formula  space group  case  method  remark  result
Al3Ti  I4/mmm  (100) surface, axes: 3.8 × 3.8 × 8.6 Å  r2SCAN+rVV10//rev-vdW-DF2  not checked against measurements  surface energy per unit area 2.14 J/m^2
Cu  No. 225  Si_Cu + B_i defect complex, 108-site supercell  RPBE on rescaled r2SCAN geometries  not checked against measurements; the lone B has another site of nearly the same energy; may not be converged with the k-mesh  maximum binding energy among the configurations examined (attraction positive) 0.035 eV
(101)-oriented alpha-cristobalite SiO2 with 4.9 Q3 Si-OH surface sites per nm²  -  band of the skeletal bend at CH bonded to two C and Hf (the lower in wavenumber of 2 such; 2 modes per cell) at the reacting site after the step O-H* + Hf(MeCp)2Me(OMe) → O-Hf(MeCp)2(OMe)* + CH4, 1.6 nm² cell  rev-vdW-DF2  such values missed their lab check in r2SCAN+rVV10; the product may have lower forms  mean harmonic wavenumber weighted by IR intensity 602 cm⁻¹
arsenic–palladium neutral-atom pair in isolation  -  lowest electronic state found, head-on collision, by centre-of-mass energy  scalar-relativistic PBE0  not checked against measurements  r_min(E = 1000 eV) 0.633 Å; r_min(E = 3000 eV) 0.4578 Å
CuAl2  I4/mcm  antisite disorder, long-range order parameter -0.01, where 1 is ordered and 0 random, atoms at rest, averaged over directions  r2SCAN + Kubo-Greenwood on PBEsol geometries  not checked against measurements; the lattice partly rebuilt itself on relaxing; a cell changed shape, which a film might not allow  ρ_0 48.2 micro-ohm cm
cleavage of the Si–N bond by H3PO4 in water for the Si(OH)3-NHBH2 cluster model of SiBN  -  3 further explicit waters, etchant at 1 mol/L, an alternative to the lowest path found, associative path  ωB97M-V/SMD//B3LYP-D4  this method missed its lab check; ωB97M-V's Si-N barriers are far below those from measured etch rates  ΔG‡(25 °C, largest rise from reactants or any earlier minimum) 103.1 kJ mol⁻¹
Ga-Zn-O in the amorphous phase (Ga:Zn at. ratio 1:2)  -  Zn atom (neighbours O at 1.92, 2.00, 2.02 and 2.04 Å; nearest metal Zn at 2.74 Å; 2.19 Å from the defect) at an O vacancy (charge +1; the missing O was bonded to 1 Ga and 3 Zn; nearest metals Zn at 1.6 Å, Zn at 1.9 Å, Zn at 2.2 Å, Ga at 3.2 Å and Zn at 3.2 Å)  HSE06 on r2SCAN geometries  a learned potential made the glass; this form is never the stable one in HSE06  s-projected atomic spin population (PAW sphere) 0.005 electrons; on-site p spin magnetisation within the PAW radius 0.008 electrons; d contribution to the atomic spin moment inside the PAW sphere 0.012 electrons
AlN  -  carbon at an interstitial site, charge +2  r2SCAN meta-GGA  -  on-site IFC of C (softest axis) 3.7 eV/Å²; on-site IFC of C (intermediate axis) 4.4 eV/Å²; on-site spring constant k_max of carbon in the direction of greatest stiffness 120 eV/Å²
Si  -  boron at an interstitial site, charge 0, spin 1/2, about Cs symmetry, nucleus: Si with 4 Si at 2.33 to 2.36 Å, 3.26 Å from the atom with the most spin  HSE06 hybrid DFT  this charge is never the stable one; the isotropic part lacks core polarization  isotropic hyperfine interaction with the ²⁹Si nucleus -77.6 MHz; b(²⁹Si) (A∥ = a + 2b) -17.7 MHz
pristine Mo(110)  -  reaction Si(nPr)(OMe)3 → SiC5H13O2* + CH2O* + H* (in which further bonds part too; Si(nPr)(OMe)3 = trimethoxy(propyl)silane), 1.12 nm² cell  optB88-vdW//r2SCAN+rVV10  r2SCAN+rVV10 missed its lab check on barriers; the adsorbed molecule has a nearly broken bond  ΔE‡ (from the adsorbed state) 0.47 eV
amorphous phase of Al2SiO5  -  reaction Si-O + H2O → Si-OH + H-O of one molecule with one Si-O bond, mean over 3 typical bonds  rev-vdW-DF2 on r2SCAN+rVV10 geometries  barely checked against measurements; a learned potential made the glass; probably about 0.2 eV too low, to judge by coupled cluster on molecules; the search is unsure in glasses with a metal; at some sites the attacked bond doesn't fully break; at some sites a higher saddle may lie on the way  transition-state energy relative to the gas-phase molecule and pristine glass 1.35 eV
p(2×2)-reconstructed clean Ge(100) with buckled dimers  -  recoil ejection of Ge from the surface, kick along the outward normal to the Ge atom, which has 3 Ge-Ge bonds to the surface and is outermost, 1.28 nm² cell at 0 K, one trajectory after a recoil of 6.674 eV  r2SCAN molecular dynamics  -  maximum attractive force on the departing Ge atom 3.11 eV/Å; height gained by the germanium atom at the force maximum 1.02 Å; off-normal flight angle at the point of Ge escape 43 °; lateral KE of the ejected Ge as it comes clear 0.38 eV; total kinetic energy of the slab atoms at the moment the Ge comes clear 0.24 eV; Δr_max of the slab atoms as the ejected Ge comes clear 1.11 Å
an antiparallel bilayer of HfSe2 in AbC AcB stacking  -  sites lettered from the bottom, anions in capitals  rev-vdW-DF2  not checked against measurements  Δφ (electrostatic potential in vacuum, above minus below) 80.5 mV; frequency of the shearing vibration between rigid layers 11.8 cm⁻¹; layer-breathing phonon frequency with the layers treated as rigid 27.3 cm⁻¹; average electrostatic potential at the top-layer atoms relative to the bottom-layer atoms 68.3 mV
wz-GaN with a cation-site Nd concentration of 25%  -  stress-free, one quasi-random Ga36Nd12N48 cell  DFT (PBEsol)  not checked against measurements  thickness-extensional coupling factor squared, k_t² 4.5 %
the reaction CHC(C)CHCHC* → CHCHC* + CHCC* on Si-terminated NiSi2(111)  -  -  rev-vdW-DF2  not checked against measurements; the surface itself rearranges  reaction energy with each species adsorbed separately 0.58 eV
In-Ga-O in the amorphous phase (In:Ga at. ratio 1:5)  -  Ga atom (bonded to 5 O; 3.70 Å from the defect) at an O vacancy holding two H (charge +2; as one H on metal and a hydroxyl; the missing O was bonded to 3 Ga; nearest metals Ga at 2.0 Å, Ga at 2.2 Å, Ga at 2.6 Å, Ga at 3.2 Å and Ga at 3.4 Å)  LAK on r2SCAN geometries  such values missed their lab check; a learned potential made the glass  ⁷¹Ga C_Q 20.4 MHz
amorphous Hf2Si2O5N2  -  reaction Si-O + HF → Si-F + H-O of one molecule with one Si-O bond, at one 1.62 Å bond picked for a low transition state, with the attacked Si bonded to 3 O and 1 N, and the leaving O to 2 Si at an angle of 132° to the bond  PBE0-D3(BJ) on r2SCAN+rVV10 geometries  a learned potential made the glass; the molecule splits at another bond first; the attacked bond doesn't fully break  calculated band gap E_g of the simulation cell (Γ point, product) 5.13 eV
the gas-phase oxidative addition Ru(tmm)(CO)2 + SiH2Cl2 → RuH(SiHCl2)(tmm)(CO)2  -  tmm: trimethylenemethane  collision theory for hard spheres 5 Å across  not checked against measurements; no saddle was found, and the real rate may be far lower; may be far slower at low pressure  log10 of an upper bound on the high-pressure-limit rate coefficient in cm³ molecule⁻¹ s⁻¹ at 100 °C -9.6; log10 of an upper bound on the high-pressure-limit rate coefficient in cm³ molecule⁻¹ s⁻¹ at 200 °C -9.5; log10 of an upper bound on the high-pressure-limit rate coefficient in cm³ molecule⁻¹ s⁻¹ at 300 °C -9.5; log10 of an upper bound on the high-pressure-limit rate coefficient in cm³ molecule⁻¹ s⁻¹ at 400 °C -9.4
threefold-coordinated C atom on a top-layer Si site (three C neighbors, one dangling bond) near the polar 4H-SiC/SiO2 interface in model 4  -  0.9 Å into the 4H-SiC from interface 1, the Si face, (0001), of 4H-SiC against SiO2, total charge 0, reaction: C• + H2 → C-H + H  r2SCAN meta-GGA  one path at one site in one model; the same calculation in HSE06 missed its lab check  forward activation energy 0.56 eV; back-reaction barrier, E_b,rev 0.10 eV; reaction energy, ΔE 0.46 eV
NiSi  Pnma  0.2 at.% excess Si  r2SCAN + transition-state theory with r2SCAN vibrations  this method missed its lab check on diffusion in compounds; a lower path may exist  activation energy for net-transport (non-tracer) diffusion of whole formula units along the b axis at 300 °C 2.22 eV; log10 of the mass-transport (not tracer) diffusion coefficient of whole formula units in cm²/s at 100 °C along the b axis -33.9; log10 of the mass-transport (not tracer) diffusion coefficient of whole formula units in cm²/s at 300 °C along the b axis -23.3; log10 of the mass-transport (not tracer) diffusion coefficient of whole formula units in cm²/s at 400 °C along the b axis -20.5; D_0 for net transport of whole formula units (not tracer), ∥ b 0.0001 cm²/s; b-axis activation volume for net diffusive transport of whole formula units (not tracer diffusion) 0.53 atomic volumes
underdense amorphous InGaZnO4 of density 5.53 g/cm³  -  O atom (bonded to 2 In and 1 Ga; 2.78 Å from the defect) at an O vacancy holding one H (charge -1; as H on metal; the missing O was bonded to 3 In and 1 Ga; nearest metals Zn at 1.4 Å, In at 1.8 Å, In at 2.3 Å, Ga at 3.0 Å and Ga at 3.5 Å)  r2SCAN meta-GGA  not checked against measurements; a learned potential made the glass; metals trap two of the electrons, and in HSE06 such forms are almost never as stable as charge +1; includes a lasting rearrangement of the glass; without the cell's charged background, about 0.2 eV higher per unit of positive charge; with the core hole its sign may differ  O 1s binding energy shift without final-state effects, relative to the O average in the defect-free film -0.16 eV; O 1s binding energy shift without final-state effects, relative to the same atom in the absence of the defect 0.07 eV
reaction Ta(O)H(g) + e⁻ → TaO(g) + H⁻(g)  -  -  CCSD(T)//ωB97X-D3(BJ)  not checked against measurements; a ground state's spin is unsure  0 K thermochemical threshold energy 1.64 eV
threefold-coordinated Ga atom with one dangling bond and three N neighbours, near the interface between SiO2 and the polar faces of GaN  -  0.7 Å into the GaN from interface 1, the Ga face, (0001), of GaN against SiO2, total charge 0, reaction: Ga-H + H2O → Ga-OH + H2  r2SCAN meta-GGA  one path at one site in one model; an end point may not be fully relaxed; more than one step, with one saddle converged; the path dips below its end; not checked against measurements  back-reaction barrier, E_b,rev 0.48 eV
non-crystalline In–Ga–Zn oxide with [In]:[Ga]:[Zn] = 1:1:2  -  18 In atoms, defect-free, quenched sample 5  LAK on r2SCAN geometries  such values missed their lab check, which had only other elements; a learned potential made the glass  mean absolute C_Q(¹¹⁵In) (all sites) 222 MHz; mean indium-115 quadrupolar coupling magnitude C_Q for the 11 atoms with 5 oxygen nearest neighbours 234 MHz; mean indium-115 quadrupolar coupling magnitude C_Q for the 6 atoms with 6 oxygen nearest neighbours 218 MHz